Computed values

When a surface Ti atom (bonded to 8 Si, and to F of the adsorbate; level with the adsorbate-free surface's top heavy atom) beside intact adsorbed HF on clean C54-TiSi₂(001) slab (areal coverage of 0.64 per square nanometer) is calculated with RPBE ΔSCF on r2SCAN+rVV10 geometries (remark: its lab check passed, but had no case like this; the thin slab distorts; the surface is metastable, as it has a lower form; its calibration, in a metal, may not carry over), the core-level Ti 2p3/2 binding energy (from the Fermi level, calibrated to one measured line) is 453.99 eV.
When a surface Ti atom (bonded to 5 N, and to N of the adsorbate; level with the adsorbate-free surface's top heavy atom; one of 3 alike) beside reacted Sn(NMe2)4 (split into C6H18N3Sn (on Ti) and C2H6N (on Ti)) on bare (100) face of TiN (areal coverage of 0.86 per square nanometer) is calculated with r2SCAN ΔSCF on r2SCAN+rVV10 geometries (remark: its lab check passed, but had no case like this; its calibration, in a metal, may not carry over; other products may be lower), the core-level Ti 2p3/2 binding energy (from the Fermi level, calibrated to one measured line) is 455.07 eV.